| compound | space group | method | result |
|---|---|---|---|
| Cu₃TaTe₂S₂ | Cmm2 | DFT-r2SCAN | effective e33 along the optimum direction 0.19 C/m²; maximum longitudinal piezoelectric coefficient d33* 3.9 pC/N; maximum shear piezoelectric charge constant 7.5 pC/N; hydrostatic charge coefficient dh (absolute value) 2.1 pC/N; highest longitudinal piezoelectric coefficient g 59.2 mV m/N; largest squared electromechanical coupling coefficient for thickness vibration 0.9 % |
| MgCd₃Te₄ | I4̄2m | r2SCAN+rVV10 and r2SCAN | effective e33 along the optimum direction 0.12 C/m²; maximum longitudinal piezoelectric coefficient d33* 3.3 pC/N; maximum shear piezoelectric charge constant 5.7 pC/N; hydrostatic charge coefficient dh (absolute value) 0.0 pC/N; highest longitudinal piezoelectric coefficient g 38.7 mV m/N; largest squared electromechanical coupling coefficient for thickness vibration 0.3 % |
| GaAl₃P₄ | P4̄3m | DFT-r2SCAN | effective e33 along the optimum direction 0.04 C/m²; maximum longitudinal piezoelectric coefficient d33* 0.3 pC/N; maximum shear piezoelectric charge constant 0.5 pC/N; hydrostatic charge coefficient dh (absolute value) 0.0 pC/N; highest longitudinal piezoelectric coefficient g 3.0 mV m/N; largest squared electromechanical coupling coefficient for thickness vibration 0.0 % |
| KGe₃TaO₉ | P6̄c2 | DFT-r2SCAN | effective e33 along the optimum direction 0.06 C/m²; maximum longitudinal piezoelectric coefficient d33* 0.7 pC/N; maximum shear piezoelectric charge constant 1.4 pC/N; hydrostatic charge coefficient dh (absolute value) 0.0 pC/N; highest longitudinal piezoelectric coefficient g 9.0 mV m/N; largest squared electromechanical coupling coefficient for thickness vibration 0.0 % |
| Ag2HgI4 | I-4 | r2SCAN+rVV10 and r2SCAN | effective e33 along the optimum direction 0.37 C/m²; maximum longitudinal piezoelectric coefficient d33* 23.8 pC/N; maximum shear piezoelectric charge constant 44.7 pC/N; hydrostatic charge coefficient dh (absolute value) 0.0 pC/N; highest longitudinal piezoelectric coefficient g 260 mV m/N; largest squared electromechanical coupling coefficient for thickness vibration 5.5 % |
| AlTaO₄ | I4₁md | DFT-r2SCAN | effective e33 along the optimum direction 1.05 C/m²; maximum longitudinal piezoelectric coefficient d33* 2.5 pC/N; maximum shear piezoelectric charge constant 4.6 pC/N; hydrostatic charge coefficient dh (absolute value) 1.2 pC/N; highest longitudinal piezoelectric coefficient g 15.1 mV m/N; largest squared electromechanical coupling coefficient for thickness vibration 1.3 % |
| CaB₃O₅(OH) | Pna2₁ | DFT-r2SCAN | effective e33 along the optimum direction 0.84 C/m²; maximum longitudinal piezoelectric coefficient d33* 4.9 pC/N; maximum shear piezoelectric charge constant 5.6 pC/N; hydrostatic charge coefficient dh (absolute value) 3.3 pC/N; highest longitudinal piezoelectric coefficient g 66.2 mV m/N; largest squared electromechanical coupling coefficient for thickness vibration 5.0 % |
| Ni₄TiGeO₈ | F4̄3m | r2SCAN+U and HSE06 | effective e33 along the optimum direction 0.03 C/m²; maximum longitudinal piezoelectric coefficient d33* 0.2 pC/N; maximum shear piezoelectric charge constant 0.3 pC/N; hydrostatic charge coefficient dh (absolute value) 0.0 pC/N; highest longitudinal piezoelectric coefficient g 1.9 mV m/N; largest squared electromechanical coupling coefficient for thickness vibration 0.0 % |
| MgMn2Ge4O12 | C2 | r2SCAN+U and HSE06 | effective e33 along the optimum direction 0.47 C/m²; maximum longitudinal piezoelectric coefficient d33* 3.3 pC/N; maximum shear piezoelectric charge constant 7.0 pC/N; hydrostatic charge coefficient dh (absolute value) 2.4 pC/N; highest longitudinal piezoelectric coefficient g 41.1 mV m/N; largest squared electromechanical coupling coefficient for thickness vibration 1.5 % |
| Cd₄Be₃Si₃O₁₂Se | P4̄3n | DFT-r2SCAN | effective e33 along the optimum direction 0.22 C/m²; maximum longitudinal piezoelectric coefficient d33* 2.2 pC/N; maximum shear piezoelectric charge constant 3.8 pC/N; hydrostatic charge coefficient dh (absolute value) 0.0 pC/N; highest longitudinal piezoelectric coefficient g 32.3 mV m/N; largest squared electromechanical coupling coefficient for thickness vibration 0.4 % |
| Ga₂AlAsTe₃ | Cm | r2SCAN+rVV10 and r2SCAN | effective e33 along the optimum direction 0.25 C/m²; maximum longitudinal piezoelectric coefficient d33* 3.3 pC/N; maximum shear piezoelectric charge constant 5.7 pC/N; hydrostatic charge coefficient dh (absolute value) 3.7 pC/N; highest longitudinal piezoelectric coefficient g 31.0 mV m/N; largest squared electromechanical coupling coefficient for thickness vibration 0.7 % |
| Ba₄Ti₃O₁₀ | Fmm2 | DFT-r2SCAN | effective e33 along the optimum direction 4.79 C/m²; maximum longitudinal piezoelectric coefficient d33* 68.6 pC/N; maximum shear piezoelectric charge constant 151 pC/N; hydrostatic charge coefficient dh (absolute value) 25.7 pC/N; highest longitudinal piezoelectric coefficient g 102 mV m/N; largest squared electromechanical coupling coefficient for thickness vibration 35.5 % |
| Be3Mn4Ge3O12S | P-43n | r2SCAN+U and HSE06 | effective e33 along the optimum direction 0.13 C/m²; maximum longitudinal piezoelectric coefficient d33* 1.3 pC/N; maximum shear piezoelectric charge constant 2.3 pC/N; hydrostatic charge coefficient dh (absolute value) 0.0 pC/N; highest longitudinal piezoelectric coefficient g 21.9 mV m/N; largest squared electromechanical coupling coefficient for thickness vibration 0.2 % |
| SrWON2 | P1 | DFT-r2SCAN | effective e33 along the optimum direction 4.94 C/m²; maximum longitudinal piezoelectric coefficient d33* 33.5 pC/N; maximum shear piezoelectric charge constant 61.9 pC/N; hydrostatic charge coefficient dh (absolute value) 20.0 pC/N; highest longitudinal piezoelectric coefficient g 89.5 mV m/N; largest squared electromechanical coupling coefficient for thickness vibration 28.8 % |
| Mg3Te2Se | Cc | r2SCAN+rVV10 and r2SCAN | effective e33 along the optimum direction 0.21 C/m²; maximum longitudinal piezoelectric coefficient d33* 5.0 pC/N; maximum shear piezoelectric charge constant 8.7 pC/N; hydrostatic charge coefficient dh (absolute value) 0.1 pC/N; highest longitudinal piezoelectric coefficient g 76.9 mV m/N; largest squared electromechanical coupling coefficient for thickness vibration 1.0 % |
| NiNbO₄ | I4₁md | r2SCAN+U and HSE06 | effective e33 along the optimum direction 1.25 C/m²; maximum longitudinal piezoelectric coefficient d33* 3.8 pC/N; maximum shear piezoelectric charge constant 7.2 pC/N; hydrostatic charge coefficient dh (absolute value) 5.3 pC/N; highest longitudinal piezoelectric coefficient g 7.8 mV m/N; largest squared electromechanical coupling coefficient for thickness vibration 1.3 % |
| ZnBeSe₂ | Cm | DFT-r2SCAN | effective e33 along the optimum direction 0.16 C/m²; maximum longitudinal piezoelectric coefficient d33* 1.2 pC/N; maximum shear piezoelectric charge constant 1.7 pC/N; hydrostatic charge coefficient dh (absolute value) 0.6 pC/N; highest longitudinal piezoelectric coefficient g 15.7 mV m/N; largest squared electromechanical coupling coefficient for thickness vibration 0.2 % |
| AlO(OH) | Cmc21 | r2SCAN+rVV10 and r2SCAN | effective e33 along the optimum direction 1.23 C/m²; maximum longitudinal piezoelectric coefficient d33* 5.8 pC/N; maximum shear piezoelectric charge constant 9.3 pC/N; hydrostatic charge coefficient dh (absolute value) 6.0 pC/N; highest longitudinal piezoelectric coefficient g 82.1 mV m/N; largest squared electromechanical coupling coefficient for thickness vibration 9.5 % |
| Mg2InNbN4 | Pmn21 | DFT-r2SCAN | effective e33 along the optimum direction 1.30 C/m²; maximum longitudinal piezoelectric coefficient d33* 12.5 pC/N; maximum shear piezoelectric charge constant 14.4 pC/N; hydrostatic charge coefficient dh (absolute value) 2.6 pC/N; highest longitudinal piezoelectric coefficient g 96.5 mV m/N; largest squared electromechanical coupling coefficient for thickness vibration 7.9 % |
| ferroelectric Sn₂P₂S₆ | - | DFT-r2SCAN | effective e33 along the optimum direction 1.35 C/m²; maximum longitudinal piezoelectric coefficient d33* 80.8 pC/N; maximum shear piezoelectric charge constant 94.5 pC/N; hydrostatic charge coefficient dh (absolute value) 81.9 pC/N; highest longitudinal piezoelectric coefficient g 403 mV m/N; largest squared electromechanical coupling coefficient for thickness vibration 37.6 % |
| h-TmFeO₃ | - | r2SCAN+U and PBEsol+U | effective e33 along the optimum direction 0.09 C/m²; maximum longitudinal piezoelectric coefficient d33* 0.5 pC/N; maximum shear piezoelectric charge constant 0.7 pC/N; hydrostatic charge coefficient dh (absolute value) 0.0 pC/N; highest longitudinal piezoelectric coefficient g 3.0 mV m/N; largest squared electromechanical coupling coefficient for thickness vibration 0.0 % |
| HfNb(PO₄)₃ | R3c | DFT-r2SCAN | effective e33 along the optimum direction 0.08 C/m²; maximum longitudinal piezoelectric coefficient d33* 2.6 pC/N; maximum shear piezoelectric charge constant 3.0 pC/N; hydrostatic charge coefficient dh (absolute value) 0.8 pC/N; highest longitudinal piezoelectric coefficient g 29.1 mV m/N; largest squared electromechanical coupling coefficient for thickness vibration 0.0 % |
| SrLaInO₄ | Pca2₁ | DFT-r2SCAN | effective e33 along the optimum direction 0.30 C/m²; maximum longitudinal piezoelectric coefficient d33* 2.0 pC/N; maximum shear piezoelectric charge constant 5.3 pC/N; hydrostatic charge coefficient dh (absolute value) 1.6 pC/N; highest longitudinal piezoelectric coefficient g 12.6 mV m/N; largest squared electromechanical coupling coefficient for thickness vibration 0.3 % |
| KSbB2O6 | Cc | DFT-r2SCAN | effective e33 along the optimum direction 0.31 C/m²; maximum longitudinal piezoelectric coefficient d33* 3.7 pC/N; hydrostatic charge coefficient dh (absolute value) 0.7 pC/N; highest longitudinal piezoelectric coefficient g 55.5 mV m/N; largest squared electromechanical coupling coefficient for thickness vibration 1.3 %; highest thickness-shear piezoelectric coupling K² 1.7 % |